Simulation summary

ScMnNiPt [F-43m], on the lattice of ScMnRhPt | rMS-RPBEl | density of states within about 0.2 eV of the Fermi energy: 0.653 states/eV per atom | mean Fermi speed: 5.143 10⁵ m/s | spin polarization P close to the Fermi level: -21.42 % | maximum local spin moment: 4.079 μ_B
ZrSn2Se6 [P-3m1] | HSE06+D3(BJ) | elastic stiffness c13: 16.02 GPa | elastic stiffness c33: 46.55 GPa | elastic stiffness c44: 14.42 GPa | Voigt-Reuss-Hill Poisson ratio ν_VRH: 0.238
Mn4PtNi [Cmmm] | PBEsol (remark: doubtful) | longitudinal wave velocity of the polycrystalline aggregate: 5.372 km s⁻¹ | shear sound speed (polycrystalline): 3.259 km s⁻¹ | θD from the mean sound velocity: 472.4 K
SrPdIn [P-6m2] | SevenNet-l3i5 (machine-learned potential) (remark: doubtful: it relaxed to a cell whose proportions differ from the given one's by over 8%) | G_Hill: 14.59 GPa | polycrystalline Young's modulus (Hill): 39.35 GPa | elastic stiffness c11: 90.03 GPa | elastic stiffness c12: 61.16 GPa | elastic stiffness c13: 34.38 GPa | elastic stiffness c33: 33.99 GPa